Computed values

PtHfSr$_2$O$_6$ [C2/m, No. 12], neutral O self-interstitial, 30-atom cell / rMS-RPBEl / calculated largest E$_g$ near the Fermi energy 2.096 eV / calculated ε(lowest unoccupied) − ε(highest occupied) 2.096 eV
Mg₂ZnCd₃SeSTe₄ [#8] / DFT-PBEsol / hole effective mass (harmonic mean over directions) 0.244 m₀ / energy of mixing ΔE$_{mix}$ (reference states: Mg$_3$Cd$_3$SeSTe$_4$ and Zn$_3$Cd$_3$SeSTe$_4$, both in space group Cm) -1.890 meV atom⁻¹
CdTlAsBr$_6$ (11$\bar{2}$0) [P312, No. 149], 13.9 Å film / DFT (r2SCAN) / mean nearest-neighbor separation 2.578 Å / film thickness measured between the outermost atomic centers 16.07 Å / minimum atomic pair distance r$_{min}$ 2.342 Å
Ta2VNi6Zn3 [Cmmm] / DFT (r2SCAN) / average nearest-neighbor distance around Ta (CN = 12) 2.661 Å
AgPd$_2$Sb [Fm$\bar{3}$m, No. 225] / mBEEF (remark: doubtful: it includes the strain energy of another functional's geometry) / formation energy -0.36 eV per atom
Ti2CoAl [R3m], (11-20) surface, 7.1 Å film / DFT-PBEsol / density of states N(E) averaged over approximately E$_F$ ± 0.2 eV 1.085 states/eV per atom / spin polarization near E$_F$ 0.72 % / maximum local spin moment 0.613 μB
GaZn$_4$Ti$_5$ [P4/mmm, No. 123] / r²SCAN+D3(BJ) / density of states N(E) averaged over approximately E$_F$ ± 0.4 eV 0.886 states/eV per atom
Sc5ZrIn4 [P4/mmm], (110) surface, 4.6 Å film / DFT (LDA) (remark: doubtful: it includes the strain energy of another functional's geometry) / γ$_{surf}$ 1.33 J m-2
2H-barium nickelate [P6$_3$/mmc, No. 194], substitutional Ir on the Ni site, 1 in 6 / mBJ / M$_{tot}$ per cell 1 μB / maximum local spin moment 0.836 μB
In3P2As [Pm], Sb substituting for P (site 3 of 4), 25% Sb / DFT (r2SCAN) / a-axis lattice constant 7.448 Å / lattice constant b 4.298 Å / unit cell dimension c 10.55 Å / average of the 4 shortest interatomic distances from the doping site 2.762 Å / relative change in volume per atom 5.669 %
Ti3Fe3As2P [P-6] / hybrid DFT (HSE06) (remark: doubtful: it includes the strain energy of another functional's geometry) / energy of mixing ΔE$_{mix}$ (reference states: TiFeP and TiFeAs, both in space group P$\bar{6}$2m) -2.344 meV atom⁻¹
MgRuFeP2 [I-4m2], Pt substituting for Ru, 1 in 5 / TM / density of states N(E) averaged over approximately E$_F$ ± 0.4 eV 0.434 states/eV per atom